Calculations on In2AlGaS2Te2 in C2 with DFT (PBE) (remark: doubtful: the cell and its end members may not have kept one structure) yield an alloy formation enthalpy from the C2 parent compounds InGaSTe and InAlSTe of 75.25 meV/atom.